formula, symmetry, system, functional, remark, result
BiTlF₆, Fm-3m, uniaxial strain ∥ [001]: +1.2%, GGA-PBEsol, -, energy difference ΔE with respect to the unstrained lattice 1.651 meV per atom; applied uniaxial stress (σ > 0 for tension) 2.024 GPa
CdSnZn₂Te₄, I-4, "+1.5% equibiaxial strain in (001), other strain components zero", r²SCAN, -, energy difference ΔE with respect to the unstrained lattice 3.808 meV per atom; mean in-plane stress σ∥ (positive = tensile) 1.249 GPa
NiPd₂Fe, P4/mmm, "+2% equibiaxial strain in (001), other strain components zero", EAM (force field), -, energy difference ΔE with respect to the unstrained lattice 11.28 meV per atom; mean in-plane stress σ∥ (positive = tensile) 6.538 GPa
Mn₃Ni₅, Cmmm, uniaxial strain ∥ [010]: -1%, PET-OMat-S (machine-learned potential), -, energy difference ΔE with respect to the unstrained lattice 0.471 meV per atom; applied uniaxial stress (σ > 0 for tension) -1.218 GPa
Ba₂BiBr, R-3m, (0001)-plane biaxial strain: -3%, r²SCAN, -, energy difference ΔE with respect to the unstrained lattice 10.41 meV per atom; mean in-plane stress σ∥ (positive = tensile) -1.258 GPa
HgSe, P3₂21, uniaxial strain ∥ [1-100]: +2.4%, r²SCAN, -, energy difference ΔE with respect to the unstrained lattice 0.820 meV per atom; applied uniaxial stress (σ > 0 for tension) 0.413 GPa
Hg₆ZnCd₅Se₄Te₈, Fmm2, [100]–[010] shear strain: +2.4%, SOGGA11, -, energy difference ΔE with respect to the unstrained lattice 0.578 meV per atom; shearing stress 0.216 GPa
Hg2Zn3S5, R3m, -2% uniaxial strain along [1-100], r²SCAN, -, energy difference ΔE with respect to the unstrained lattice 1.774 meV per atom; applied uniaxial stress (σ > 0 for tension) -1.210 GPa
ScIn₃AlN₅, Imm2, (001)-plane biaxial strain: +3%, GGA-PBEsol, -, energy difference ΔE with respect to the unstrained lattice 9.402 meV per atom; mean in-plane stress σ∥ (positive = tensile) 3.424 GPa
Hf₃SiO, Cmcm, [100]–[010] shear strain: +4.5%, SevenNet-0 (machine-learned potential), -, energy difference ΔE with respect to the unstrained lattice 8.740 meV per atom; shearing stress 3.910 GPa
CoCr₂Se₄, C2/m, (001)-plane biaxial strain: -1.5%, MACE-MPA-0 (machine-learned potential), -, energy difference ΔE with respect to the unstrained lattice 3.169 meV per atom; mean in-plane stress σ∥ (positive = tensile) -1.861 GPa
CsCl-type CoSi, Pm-3m, (001)-plane biaxial strain: -1.5%, r²SCAN-L, doubtful, energy difference ΔE with respect to the unstrained lattice 1.565 meV per atom
tetragonal CaTiO₃, I4/mcm, uniaxial strain ∥ [100]: +1.6%, rigid-ion Morse (force field), -, energy difference ΔE with respect to the unstrained lattice 2.132 meV per atom; applied uniaxial stress (σ > 0 for tension) 3.756 GPa
CrPt₅, P4/mmm, (001)-plane biaxial strain: -0.5%, PET-OMat-S (machine-learned potential), -, energy difference ΔE with respect to the unstrained lattice 0.604 meV per atom; mean in-plane stress σ∥ (positive = tensile) -1.314 GPa
Cd2HfTiO6, R3, +1.5% uniaxial strain along [0001], PET-OMat-S (machine-learned potential), -, energy difference ΔE with respect to the unstrained lattice 1.283 meV per atom; applied uniaxial stress (σ > 0 for tension) 2.104 GPa
cubic perovskite SrTiO₃, -, (111)-plane biaxial strain: -1.2%, rigid-ion Morse (force field), -, energy difference ΔE with respect to the unstrained lattice 4.238 meV per atom; mean in-plane stress σ∥ (positive = tensile) -4.787 GPa